Calculated properties

## reaction RuCp2(g) + 5 N2H4(g) → Ru(s) + 10 HCN(g) + 10 H2(g)
RPBE//rev-vdW-DF2 results
remark: this method missed its lab check, putting depositions too far uphill
electronic reaction energy ΔEr: 8.95 eV
reaction free energy at 200 °C with each gas at 1 bar: -3.49 eV
reaction free energy at 300 °C with each gas at 1 bar: -5.49 eV
reaction free energy at 400 °C with each gas at 1 bar: -7.53 eV

## clean Si(111)-2×2 with adatoms, reaction SiH3CH3(g) → SiH3* + CH3* (dissociative adsorption; SiH3 goes to the Si rest atom and CH3 to the Si adatom) at an adatom and the nearest rest atom (bare Si and bare Si), calculated in a cell of 1.54 square nanometers
transition-state theory on HSE06-D3(BJ)//r2SCAN+rVV10 results
remark: r2SCAN+rVV10 missed its lab check on barriers
decadic logarithm of the unimolecular rate constant (s⁻¹) for reaction of the adsorbed complex at 800 °C: 5.3
decadic logarithm of the unimolecular rate constant (s⁻¹) for reaction of the adsorbed complex at 1000 °C: 6.1

## the transition state of the gas-phase reaction Si(CH3)3(NHSi(CH3)3) + C6H5OH → Si(CH3)3(OC6H5) + Si(CH3)3(NH2), singlet path; second reactant: a molecular model of a phenolic hydroxyl; surface modeled: an oxidised carbon mask, or a resist
ωB97X-D3(BJ) results
length of the Si-N bond being cleaved: 1.88 Å
order of the breaking silicon-nitrogen bond from Mayer analysis: 0.77
length of the H-O bond being cleaved: 1.61 Å
order of the breaking hydrogen-oxygen bond from Mayer analysis: 0.15
forming Si–O bond length: 2.32 Å
MBO(Si···O) for the bond being formed: 0.31

## amorphous HfO2 surface with an OH density of 6.7 nm⁻², reaction C3H9OSi* + H2O → C3H10OSi + OH* at a full inhibitor layer of chlorotrimethylsilane (bound by SiMe3Cl + H* → SiC3H9* + HCl; 2.5 per nm²), lateral cell area 1.19 nm², under 10 Pa of gas
transition-state theory on ωB97M-V//r2SCAN+rVV10 results
remark: r2SCAN+rVV10 missed its lab check on layers' densities and losses; one patch of a glass that a learned potential made
Arrhenius activation energy of the reaction from the adsorbed state at 250 °C: 1.06 eV
base-10 logarithm of the unimolecular rate constant from the adsorbed state in s⁻¹ at 250 °C: 2.2
log10 of the rate constant of the reverse reaction in s⁻¹ at 250 °C: 9.5
Ea,des of the gaseous product at 250 °C (Arrhenius): 0.56 eV
log10 of the desorption rate constant of the gaseous product in s⁻¹ at 250 °C: 11.8
base-10 logarithm of the reactive sticking coefficient, 250 °C: -5.5